r²SCAN run on hexagonal UIrSn [P6̄2m] finished: ρ_calc = 14.16 g/cm^3, ΔE vs. competing phases = -110 meV atom⁻¹, atomisation energy per atom = 5.95 eV/atom, DOS(E_F) = 0.88 per eV per atom
r²SCAN run on orthorhombic Hf₂Ge [Pnma] finished: ρ_calc = 12.16 g/cm^3, ΔE vs. competing phases = 130 meV atom⁻¹, atomisation energy per atom = 6.12 eV/atom, DOS(E_F) = 0.59 per eV per atom
r²SCAN run on tetragonal LaCuOTe [P4/nmm] finished: ρ_calc = 7.02 g/cm^3, ΔE vs. competing phases = 9 meV atom⁻¹, atomisation energy per atom = 5.32 eV/atom
HSE06 run on cubic Ni₁₆Ti₇SnO₃₂ [P4̄3m] finished: ρ_calc = 5.42 g/cm^3, ΔE vs. competing phases = 7 meV atom⁻¹
r²SCAN run on monoclinic Ti₈W₂Os [C2/m], non-spin-polarized finished: ρ_calc = 8.77 g/cm^3, atomisation energy per atom = 5.74 eV/atom, DOS(E_F) = 1.143 per eV per atom
r²SCAN run on tetragonal Cu₂BeGeTe₄ [I4̄] finished: ρ_calc = 5.82 g/cm^3, ΔE vs. competing phases = 9 meV atom⁻¹, atomisation energy per atom = 3.27 eV/atom
PBEsol run on tetragonal Fe₄Co₅ [I4/mmm] finished: ρ_calc = 8.75 g/cm^3, ΔE vs. competing phases = 36 meV atom⁻¹, DOS(E_F) = 0.88 per eV per atom
r²SCAN run on tetragonal Ti₄TaAl₃ [P4/mmm] finished: ρ_calc = 5.75 g/cm^3, ΔE vs. competing phases = 35 meV atom⁻¹, atomisation energy per atom = 5.01 eV/atom, DOS(E_F) = 0.48 per eV per atom
r²SCAN+rVV10 run on Ba4OF6 [P42/nmc] finished: ρ_calc = 4.84 g/cm^3, ΔE vs. competing phases = 35 meV atom⁻¹, atomisation energy per atom = 5.49 eV/atom
r²SCAN run on trigonal Ru₁₅B₂₄P [P3m1] finished: ρ_calc = 7.98 g/cm^3, ΔE vs. competing phases = 132 meV atom⁻¹, atomisation energy per atom = 6.39 eV/atom, DOS(E_F) = 0.26 per eV per atom
optB86b-vdW run on tetragonal ScAsTe [P4/nmm] finished: ρ_calc = 6.25 g/cm^3, ΔE vs. competing phases = 11 meV atom⁻¹, DOS(E_F) = 0.33 per eV per atom
r²SCAN run on orthorhombic Sr₄Ti₄O₁₁ [Amm2] finished: ρ_calc = 4.97 g/cm^3, ΔE vs. competing phases = 35 meV atom⁻¹, atomisation energy per atom = 6.33 eV/atom, DOS(E_F) = 0.22 per eV per atom
MS2 run on monoclinic Mg₂Cd₃In₆ [C2/m] finished: ρ_calc = 6.99 g/cm^3, DOS(E_F) = 0.41 per eV per atom
r²SCAN run on triclinic Sc₂Si₂O₇ [P1̄] finished: ρ_calc = 3.70 g/cm^3, ΔE vs. competing phases = 72 meV atom⁻¹, atomisation energy per atom = 6.76 eV/atom; vs measured: Sc2Si2O7 (C2/m): density 3.39 g/cm³
r²SCAN+rVV10 run on LiNbN2 [Pnma] finished: ρ_calc = 4.54 g/cm^3, ΔE vs. competing phases = 9 meV atom⁻¹, atomisation energy per atom = 5.66 eV/atom
r²SCAN+rVV10 run on Na2VO3 [Pnma] finished: ρ_calc = 3.36 g/cm^3, ΔE vs. competing phases = 24 meV atom⁻¹, atomisation energy per atom = 4.99 eV/atom
r²SCAN+rVV10 run on monoclinic Li₆CdBi₅ [P2/m] finished: ρ_calc = 7.32 g/cm^3, ΔE vs. competing phases = 40 meV atom⁻¹, atomisation energy per atom = 2.37 eV/atom, DOS(E_F) = 0.23 per eV per atom
r²SCAN+rVV10 run on orthorhombic DyBiSe₃ [Pnma] finished: ρ_calc = 7.74 g/cm^3, ΔE vs. competing phases = 15 meV atom⁻¹
r²SCANh run on shandite-type Ni₃Sn₂S₂ finished: ρ_calc = 7.02 g/cm^3; vs measured: density 6.97 g/cm³ (rhombohedral, calculated from X-ray cell)
r²SCAN run on LiMgBN2 [I-4m2] finished: ρ_calc = 1.85 g/cm^3, ΔE vs. competing phases = -22 meV atom⁻¹, atomisation energy per atom = 4.89 eV/atom; vs measured: LiMgBN2 (tetragonal): density 1.81 g/cm³ (X-ray density)
PBEsol run on cubic Zr₄Rh₂N [Fd3̄m] finished: ρ_calc = 8.38 g/cm^3, ΔE vs. competing phases = -3 meV atom⁻¹, DOS(E_F) = 0.92 per eV per atom
r²SCAN run on HfIrGa [Pnma] finished: ρ_calc = 14.39 g/cm^3, ΔE vs. competing phases = 44 meV atom⁻¹, atomisation energy per atom = 6.32 eV/atom, DOS(E_F) = 0.46 per eV per atom
r²SCAN+rVV10 run on rhombohedral SrBi₂Te₄ [R3̄m] finished: ρ_calc = 6.74 g/cm^3, ΔE vs. competing phases = 39 meV atom⁻¹, atomisation energy per atom = 3.17 eV/atom
r²SCAN run on tetragonal Ni₁₅ZnGe₄ [P4/mmm] finished: ρ_calc = 9.30 g/cm^3, ΔE vs. competing phases = 5 meV atom⁻¹, atomisation energy per atom = 4.56 eV/atom, DOS(E_F) = 0.54 per eV per atom
r²SCAN+rVV10 run on orthorhombic Ba₃Ag₄Sn₄ [Immm] finished: ρ_calc = 6.75 g/cm^3, ΔE vs. competing phases = 27 meV atom⁻¹, atomisation energy per atom = 3.53 eV/atom, DOS(E_F) = 0.47 per eV per atom
r²SCAN+rVV10 run on monoclinic Zn₃Se₂S [Cc] finished: ρ_calc = 5.00 g/cm^3, ΔE vs. competing phases = 5 meV atom⁻¹, atomisation energy per atom = 3.13 eV/atom
r²SCAN run on orthorhombic Th₂HTe₃ [Pnma] finished: ρ_calc = 8.70 g/cm^3, ΔE vs. competing phases = -1 meV atom⁻¹, atomisation energy per atom = 4.80 eV/atom, DOS(E_F) = 0.43 per eV per atom
r²SCAN run on CaBiO2Cl [P21/m] finished: ρ_calc = 5.31 g/cm^3, ΔE vs. competing phases = -63 meV atom⁻¹, atomisation energy per atom = 4.50 eV/atom
r²SCAN+rVV10 run on monoclinic Pb₃Te₂Br₂ [C2/m] finished: ρ_calc = 6.87 g/cm^3, ΔE vs. competing phases = 50 meV atom⁻¹, atomisation energy per atom = 3.15 eV/atom
r²SCAN+rVV10 run on monoclinic SbAs₃Te₆ [Cm] finished: ρ_calc = 6.07 g/cm^3, ΔE vs. competing phases = 12 meV atom⁻¹, atomisation energy per atom = 2.73 eV/atom
r²SCAN run on Ta36Al12BC11 [P2/m], no spin finished: ρ_calc = 13.04 g/cm^3, atomisation energy per atom = 7.50 eV/atom, DOS(E_F) = 0.362 per eV per atom
r²SCAN run on monoclinic K₂Sb₄S₇ [C2/c] finished: ρ_calc = 3.59 g/cm^3, ΔE vs. competing phases = -5 meV atom⁻¹, atomisation energy per atom = 3.17 eV/atom